Simulation summary

fluorite hafnia | DFT-LDA (remark: doubtful: it includes the strain energy of another functional's geometry) | energy per atom referenced to the P21/c structure 59.60 meV/atom